Calculated properties

- orthorhombic Si2Ti (Cmcm, no. 63), Zn incorporated on the Si sublattice, the lowest of the inequivalent sites, rich limits set by the pure elements or spontaneous vacancies, ignoring other compounds: optB86b-vdW on r²SCAN geometries (remark: not checked against measurements) Zn impurity formation energy in the Ti-rich limit, referenced to bulk Zn -0.73 eV, Zn impurity formation energy in the Si-rich limit, referenced to bulk Zn 0.12 eV
- AlN(0001) with 75% of the surface Al atoms terminated by OH and 25% by H2O, after adsorption of 2.0 HF/nm², 1.00 nm² cell: r²SCAN+rVV10 (remark: a rebuilt layer, which a real surface needn't reach; from a provisional projection; the polar slab has an unscreened field; the starting surface has a lower form) baseline mean ICOHP per surviving N–Al back bond, prior to modification, surface N that goes on to bond 1 added H -5.66 eV, post-modification mean ICOHP of surviving back bonds to Al at surface N bonded to 1 added H -5.48 eV
- surface reaction CH3OH* → CH3O* + H* over Rh(111) at a Me-amd coverage of 2.5 per nm², 1.57 nm² cell, Me-amd: N,N'-dimethylacetamidinate: rev-vdW-DF2 (remark: this method missed its lab check on clean surfaces' barriers; any barrier to entering the layer is left out) Ea,app (from the gas-phase reactant) 0.02 eV
- bare AlAs(001)-c(4×4) (β structure), reaction Ga(C2H5)3(g) → Ga(C2H5)2* + C2H5* (dissociative adsorption) at the two atoms of one dimer (bare As and bare As), the dimer is the middle one of its block, 1.28 nm² cell: RPBE//r²SCAN+rVV10 (remark: not checked against measurements) adsorption energy before reaction (negative if bound) 0.38 eV, energy of reaction from isolated reactants to product, at the best site identified 0.07 eV